First-principles data

| Compound | System | Functional | Remark | Result |
|---|---|---|---|---|
| SiCl2I* dissociation to SiCl2* + I* on the NiSi(111) surface exposing both Ni and Si | - | optB88-vdW//rev-vdW-DF2 | the same calculation in rev-vdW-DF2 missed its lab check | forward activation barrier from the adsorbed reactant 0.08 eV |
| the reaction cyclo[CCH2CH2CHCCH2CH2CH]* → cyclo[CCH2CH2CHCCHCH2CH]* + H* on Ir(111) | - | r2SCAN+rVV10//rev-vdW-DF2 | the same calculation in rev-vdW-DF2 missed its lab check | forward activation barrier from the adsorbed reactant 0.30 eV |
| MoO2I2(ads) → MoOI2(ads) + O(ads) on Si-terminated tetragonal MoSi2(112) | - | optB88-vdW//rev-vdW-DF2 | the same calculation in rev-vdW-DF2 missed its lab check; the surface itself rearranges | forward activation barrier from the adsorbed reactant 0.12 eV; transition-state energy relative to the gas-phase reactant -3.16 eV |
| loss of a C atom from CCHCHCC* to the Ru(10-11) surface, leaving CCHCHC* + C* | - | rev-vdW-DF2 | this method missed its lab check | forward activation barrier from the adsorbed reactant 0.76 eV |
| the reaction SiCl2CH3* → CH3* + SiCl2* on Si-terminated C54-TiSi2(111) | - | optB88-vdW//rev-vdW-DF2 | the same calculation in rev-vdW-DF2 missed its lab check | forward activation barrier from the adsorbed reactant 0.92 eV |
| the reaction MoO2Cl2* → MoO2Cl* + Cl* on Mo(110) precovered with 7.1 CH3 per nm² | 1.12 nm² cell | optB88-vdW//rev-vdW-DF2 | the same calculation in rev-vdW-DF2 missed its lab check on clean surfaces' barriers; the layer rearranges into a higher form than its reference, and a lower one may exist | forward activation barrier from the adsorbed reactant 0.31 eV; transition-state energy relative to the gas-phase reactant -2.46 eV; E_TS(covered) − E_TS(clean), both relative to the gas phase 2.01 eV |
| the reaction AlF2I* → AlFI* + F* on Al-terminated γ-TiAl(110) | - | rev-vdW-DF2 | this method missed its lab check | forward activation barrier from the adsorbed reactant 0.64 eV; transition-state energy relative to the gas-phase reactant -1.64 eV |
| elementary step Al(CH3)3Br* + * → Al(CH3)2Br* + CH3* on Al-terminated Al3Ti(110) | - | rev-vdW-DF2 | this method missed its lab check; only an estimate, as no saddle converged; further bonds break past the saddle | forward activation barrier from the adsorbed reactant 0.33 eV |